DFT results

At the LAK on r2SCAN geometries level, 4H-SiC (space group P6₃mc) in which P replaces 2.78% of the C atoms (1.3×10²¹ cm⁻³) (periodic array of neutral dopants, site beside 4 Si (hexagonal), at the undoped r2SCAN lattice, site symmetry 3m, no spin-orbit coupling) (remark: not checked against measurements; another form is close in energy, and other methods may prefer it) shows a Fermi level above the conduction band edge of 0.329 eV.

At the HSE06 on r2SCAN geometries level, 7.6×10²⁰ cm⁻³ Te-doped SiC (polytype 3C, F-43m, C-site dopant fraction 1.56%) (periodic array of neutral dopants, at the undoped r2SCAN lattice, no spin-orbit coupling) (remark: not checked against measurements; the Fermi level is uncertain) shows a Fermi level above the conduction band edge of 0.533 eV.

According to HSE06 on r2SCAN geometries, Si3Ge (P-4m2) with Bi on 12.5% of the Ge sites (1.5×10²¹ cm⁻³) (ordered alloy, periodic array of neutral dopants, at the undoped r2SCAN lattice, no spin-orbit coupling) (remark: not checked against measurements; the sampled k-points may miss some valleys) has a Fermi level above the conduction band edge (undoped host with as many electrons in jellium) of 0.549 eV.

At the r2SCAN meta-GGA level, 3C-SiC (F-43m) with Sb on 3.12% of the C sites (1.5×10²¹ cm⁻³) (periodic array of neutral dopants, at the undoped r2SCAN lattice, no spin-orbit coupling) (remark: not checked against measurements; the Fermi level is uncertain) shows a Fermi level above the conduction band edge of 0.504 eV.

At the r2SCAN meta-GGA level, ZnO (P63mc) with I on 6.25% of the O sites (2.6×10²¹ cm⁻³) (periodic array of neutral dopants, at the undoped r2SCAN lattice, no spin-orbit coupling) (remark: not checked against measurements) shows a Fermi level above the conduction band edge (undoped host with as many electrons in rigid bands) of 1.769 eV and a density of states at the Fermi level (undoped host with as many electrons in rigid bands) of 3.3e+21 per eV per cm³.

According to LAK on r2SCAN geometries, InGaZnO4 (R3m) containing 3.1×10²¹ cm⁻³ of Si_Zn defects (25% of Zn sites) (crystal with Ga and Zn in separate layers, periodic array of neutral dopants, at the undoped r2SCAN lattice, no spin-orbit coupling) (remark: not checked against measurements) has a Fermi level above the conduction band edge (undoped host with as many electrons in rigid bands) of 2.663 eV and a density of states at the Fermi level (undoped host with as many electrons in rigid bands) of 5.5e+21 per eV per cm³.

According to TASK on r2SCAN geometries, In2O3 (Ia-3) with Ge on 6.25% of the In sites (1.9×10²¹ cm⁻³) (periodic array of neutral dopants, site beside 6 O, at the undoped r2SCAN lattice, site symmetry -3, no spin-orbit coupling) (remark: not checked against measurements; another form is close in energy, and other methods may prefer it) has a Fermi level above the conduction band edge (undoped host with as many electrons in jellium) of 1.611 eV.

At the HSE06 on r2SCAN geometries level, beta-Ga2O3 (C2/m) containing 3.2×10²¹ hafnium atoms per cubic centimeter in place of 8.33% of its gallium atoms (periodic array of neutral dopants, site beside 6 O, at the undoped r2SCAN lattice, no spin-orbit coupling) (remark: not checked against measurements) shows a Fermi level above the conduction band edge of 1.893 eV.

At the TASK on r2SCAN geometries level, the Ia-3 phase of In2O3 with chlorine incorporated at 2.08% of its oxygen sites (9.5×10²⁰ dopants per cm³) (periodic array of neutral dopants, at the undoped r2SCAN lattice, no spin-orbit coupling) (remark: not checked against measurements) shows a Fermi level above the conduction band edge (undoped host with as many electrons in rigid bands) of 1.110 eV and a density of states at the Fermi level (undoped host with as many electrons in rigid bands) of 1.6e+21 per eV per cm³.

At the r2SCAN meta-GGA level, Ge (Fd-3m) with P on 1.56% of the Ge sites (6.8×10²⁰ cm⁻³) (periodic array of neutral dopants, at the undoped r2SCAN lattice, no spin-orbit coupling, conduction band edge taken at L) (remark: not checked against measurements; the sampled k-points may miss some valleys) shows a Fermi level above the conduction band edge (undoped host with as many electrons in jellium) of 0.410 eV.

According to r2SCAN meta-GGA, the Ia-3 phase of In2O3 with germanium incorporated at 3.12% of its indium sites (9.5×10²⁰ dopants per cm³) (periodic array of neutral dopants, site beside 6 O, at the undoped r2SCAN lattice, site symmetry -3, no spin-orbit coupling) (remark: not checked against measurements; another form is close in energy, and other methods may prefer it) has a Fermi level above the conduction band edge (undoped host with as many electrons in rigid bands) of 1.207 eV and a density of states at the Fermi level (undoped host with as many electrons in rigid bands) of 1.6e+21 per eV per cm³.

According to r2SCAN meta-GGA, InGaZnO4 (R3m) containing 1.4×10²¹ cm⁻³ of Nb_In defects (11.1% of In sites) (crystal with Ga and Zn in separate layers, periodic array of neutral dopants, at the undoped r2SCAN lattice, site symmetry m, no spin-orbit coupling) (remark: not checked against measurements; another form is close in energy, and other methods may prefer it) has a Fermi level above the conduction band edge (undoped host with as many electrons in jellium) of 1.344 eV.

According to TASK on r2SCAN geometries, InGaZnO4 (R3m) containing 1.4×10²¹ cm⁻³ of Hf_In defects (11.1% of In sites) (crystal with Ga and Zn in separate layers, periodic array of neutral dopants, at the undoped r2SCAN lattice, site symmetry m, no spin-orbit coupling) (remark: not checked against measurements; another form is close in energy, and other methods may prefer it) has a Fermi level above the conduction band edge of 1.210 eV.

According to LAK on r2SCAN geometries, InGaZnO4 (R3m) containing 1.4×10²¹ cm⁻³ of Sn_Ga defects (11.1% of Ga sites) (crystal with Ga and Zn in separate layers, periodic array of neutral dopants, at the undoped r2SCAN lattice, no spin-orbit coupling) (remark: not checked against measurements) has a Fermi level above the conduction band edge of 1.266 eV.

At the r2SCAN meta-GGA level, Si-doped InP (F-43m, 7.3×10²⁰ cm⁻³, 3.7% of In sites substituted) (periodic array of neutral dopants, at the undoped r2SCAN+rVV10 lattice, no spin-orbit coupling) (remark: not checked against measurements; the sampled k-points may miss some valleys) shows a Fermi level above the conduction band edge (undoped host with as many electrons in jellium) of 0.945 eV.

According to TASK on r2SCAN geometries, InGaZnO4 (R3m) with Ge on 25% of the Zn sites (3.1×10²¹ cm⁻³) (crystal with Ga and Zn in separate layers, periodic array of neutral dopants, at the undoped r2SCAN lattice, no spin-orbit coupling) (remark: not checked against measurements; the Fermi level is uncertain) has a Fermi level above the conduction band edge of 2.574 eV.

At the HSE06 on r2SCAN geometries level, In2O3 (Ia-3) with F on 2.08% of the O sites (9.5×10²⁰ cm⁻³) (periodic array of neutral dopants, at the undoped r2SCAN lattice, no spin-orbit coupling) (remark: not checked against measurements) shows a Fermi level above the conduction band edge (undoped host with as many electrons in jellium) of 1.230 eV.

According to TASK on r2SCAN geometries, hafnium-doped In2O3 (Ia-3) with [Hf_In] = 1.9×10²¹ cm⁻³ (6.25% of that sublattice) (periodic array of neutral dopants, site beside 6 O, at the undoped r2SCAN lattice, site symmetry 2, no spin-orbit coupling) (remark: not checked against measurements; another form is close in energy, and other methods may prefer it) has a Fermi level above the conduction band edge (undoped host with as many electrons in rigid bands) of 1.593 eV and a density of states at the Fermi level (undoped host with as many electrons in rigid bands) of 2.4e+21 per eV per cm³.

At the LAK on r2SCAN geometries level, Si3Ge:As (P-4m2, [As] = 7.5×10²⁰ cm⁻³, 2.08% of Si sites) (ordered alloy, periodic array of neutral dopants, site beside 2 Si and 2 Ge, at the undoped r2SCAN lattice, site symmetry mm2, no spin-orbit coupling) (remark: not checked against measurements; another form is close in energy, and other methods may prefer it) shows a Fermi level above the conduction band edge (undoped host with as many electrons in rigid bands) of 0.365 eV and a density of states at the Fermi level (undoped host with as many electrons in rigid bands) of 4.4e+21 per eV per cm³.

According to HSE06 on r2SCAN geometries, GaN:Sn (P63mc, [Sn] = 1.2×10²¹ cm⁻³, 2.78% of Ga sites) (periodic array of neutral dopants, at the undoped r2SCAN lattice, no spin-orbit coupling) (remark: not checked against measurements) has a Fermi level above the conduction band edge (undoped host with as many electrons in jellium) of 1.370 eV.

According to TASK on r2SCAN geometries, P-doped SnO2 (P42/mnm, 4.17% of Sn sites substituted, 1.1×10²¹ cm⁻³) (periodic array of neutral dopants, at the undoped r2SCAN lattice, no spin-orbit coupling) (remark: not checked against measurements) has a Fermi level above the conduction band edge (undoped host with as many electrons in rigid bands) of 1.210 eV and a density of states at the Fermi level (undoped host with as many electrons in rigid bands) of 1.8e+21 per eV per cm³.

At the LAK on r2SCAN geometries level, Ge-doped InAs (F-43m, 5.6×10²⁰ cm⁻³, 3.12% of In sites substituted) (periodic array of neutral dopants, at the undoped r2SCAN+rVV10 lattice, no spin-orbit coupling) (remark: not checked against measurements) shows a Fermi level above the conduction band edge (undoped host with as many electrons in rigid bands) of 1.183 eV and a density of states at the Fermi level (undoped host with as many electrons in rigid bands) of 3.2e+21 per eV per cm³.

At the HSE06 on r2SCAN geometries level, beta-Ga2O3 (C2/m) containing 1.6×10²¹ zirconium atoms per cubic centimeter in place of 4.17% of its gallium atoms (periodic array of neutral dopants, site beside 6 O, at the undoped r2SCAN lattice, site symmetry m, no spin-orbit coupling) (remark: not checked against measurements) shows a Fermi level above the conduction band edge (undoped host with as many electrons in jellium) of 1.434 eV.

According to r2SCAN meta-GGA, ZnO:Lu (P63mc, [Lu] = 2.6×10²¹ cm⁻³, 6.25% of Zn sites) (periodic array of neutral dopants, at the undoped r2SCAN lattice, no spin-orbit coupling) (remark: not checked against measurements) has a Fermi level above the conduction band edge (undoped host with as many electrons in rigid bands) of 1.769 eV and a density of states at the Fermi level (undoped host with as many electrons in rigid bands) of 3.3e+21 per eV per cm³.

According to TASK on r2SCAN geometries, InGaZnO4 (R3m) containing 1.4×10²¹ cm⁻³ of W_Ga defects (11.1% of Ga sites) (crystal with Ga and Zn in separate layers, periodic array of neutral dopants, at the undoped r2SCAN lattice, site symmetry m, no spin-orbit coupling) (remark: not checked against measurements; another form is close in energy, and other methods may prefer it) has a Fermi level above the conduction band edge (undoped host with as many electrons in rigid bands) of 1.249 eV and a density of states at the Fermi level (undoped host with as many electrons in rigid bands) of 2.1e+21 per eV per cm³.

According to r2SCAN meta-GGA, Si3Ge (P-4m2) with P on 2.08% of the Si sites (7.5×10²⁰ cm⁻³) (ordered alloy, periodic array of neutral dopants, site beside 4 Si, at the undoped r2SCAN lattice, site symmetry -42m, no spin-orbit coupling) (remark: not checked against measurements; another form is close in energy, and other methods may prefer it; the sampled k-points may miss some valleys) has a Fermi level above the conduction band edge of 0.361 eV.

At the TASK on r2SCAN geometries level, ZnO:Mo (P63mc, [Mo] = 1.2×10²¹ cm⁻³, 2.78% of Zn sites) (periodic array of neutral dopants, at the undoped r2SCAN lattice, site symmetry 3m, no spin-orbit coupling) (remark: not checked against measurements; dopant states pin the Fermi level, so the carrier count is an estimate) shows a Fermi level above the conduction band edge (undoped host with as many electrons in rigid bands) of 1.495 eV and a density of states at the Fermi level (undoped host with as many electrons in rigid bands) of 2.7e+21 per eV per cm³.

At the r2SCAN meta-GGA level, a 3C-SiC crystal (F-43m) with 3.0×10²¹ nitrogen atoms per cubic centimeter incorporated on 6.25% of its carbon sites (periodic array of neutral dopants, at the undoped r2SCAN lattice, no spin-orbit coupling) (remark: not checked against measurements) shows a Fermi level above the conduction band edge (undoped host with as many electrons in rigid bands) of 0.960 eV and a density of states at the Fermi level (undoped host with as many electrons in rigid bands) of 5.6e+21 per eV per cm³.

At the r2SCAN meta-GGA level, In2O3 (Ia-3) with Ta on 3.12% of the In sites (9.5×10²⁰ cm⁻³) (periodic array of neutral dopants, site beside 6 O, at the undoped r2SCAN lattice, site symmetry 2, no spin-orbit coupling) (remark: not checked against measurements; another form is close in energy, and other methods may prefer it) shows a Fermi level above the conduction band edge (undoped host with as many electrons in jellium) of 1.702 eV.

According to TASK on r2SCAN geometries, β-Ga2O3 (space group C2/m) doped with 9.5×10²⁰ cm⁻³ Ta substituting for 2.5% of the Ga (periodic array of neutral dopants, site beside 6 O, at the undoped r2SCAN lattice, no spin-orbit coupling) (remark: not checked against measurements) has a Fermi level above the conduction band edge of 0.945 eV.

According to HSE06 on r2SCAN geometries, ZnO (P63mc) with B on 6.25% of the Zn sites (2.6×10²¹ cm⁻³) (periodic array of neutral dopants, at the undoped r2SCAN lattice, no spin-orbit coupling) (remark: not checked against measurements) has a Fermi level above the conduction band edge (undoped host with as many electrons in rigid bands) of 1.760 eV and a density of states at the Fermi level (undoped host with as many electrons in rigid bands) of 3.1e+21 per eV per cm³.

At the HSE06 on r2SCAN geometries level, GaN:S (P63mc, [S] = 1.2×10²¹ cm⁻³, 2.78% of N sites) (periodic array of neutral dopants, at the undoped r2SCAN lattice, no spin-orbit coupling) (remark: not checked against measurements) shows a Fermi level above the conduction band edge (undoped host with as many electrons in rigid bands) of 1.329 eV and a density of states at the Fermi level (undoped host with as many electrons in rigid bands) of 2e+21 per eV per cm³.